DFT results

Mg2ScCu (P4mm), neutral Cu vacancy, 32-atom cell, from the pure elements by SevenNet-0 (machine-learned potential) → energy of formation 0.77 eV
CaAg2GeF8 (0 1 0) surface (Cmmm), 11.4 Å film by PBEsol → ionization potential 6.16 eV
HfZrSe3Te (C2/m), neutral Se vacancy (next to 2 Hf and 1 Zr), 36-atom cell, from the pure elements by r²SCAN+D3(BJ)-ATM → energy of formation 3.37 eV
Hf6CuTe2, (10-10)-oriented film, about 13 Å thick (on the ordered crystal's own axes), with Ti for the outermost Hf by PBEsol (remark: doubtful: the cells may be in different spin or electronic states, so their differences needn't come from the stated change) → mean density of states in a window of roughly ±0.2 eV centred on EF 0.785 states/eV per atom
BaAg, (010)-oriented film, about 10 Å thick, with Au for the outermost Ag by PBEsol → nearest-neighbor distance averaged over all atoms 3.054 angstrom, distance between the outermost atomic planes 7.424 angstrom, nearest-neighbour distance from a substitution site to the rest of the slab 2.793 angstrom
Hf2TiSnS8 (P2/m) by rev-vdW-DF2 → E_form -1.32 eV/atom
MAX-phase Ti2AlN (10-10) surface, 12.8 Å film by LDA → E_vac − EF 3.71 eV
Si2GeO6 (C2) by MACE-MPA-0 (machine-learned potential) → Debye temperature from elastic constants 485.1 K
Y3Zn2Al3 (Cmcm) by mTASK → mean density of states in a window of roughly ±0.4 eV centred on EF 0.518 states/eV per atom
Sn4S5 (I4/m) by WC → mean density of states in a window of roughly ±0.4 eV centred on EF 0.409 states/eV per atom
Ni7GaAs2 (1 0 0) surface (I4/mmm), 3.6 Å film by BEEF-vdW (remark: doubtful: it includes the strain energy of another functional's geometry) → γ_surf 1.52 J/m²
HfNbMn2 (Fm-3m) by PBEsol+DMFT → computed band-gap energy 0.00 eV